Compound  Theory  Remark  ΔH‡(298 K) relative to separated reactants on the singlet surface [kJ/mol]
the gas-phase protolysis TiCpCl3 + HCl → TiCl4 + CpH  ωB97M-V//ωB97X-D3(BJ)  this method missed its lab check on activation energies  154.7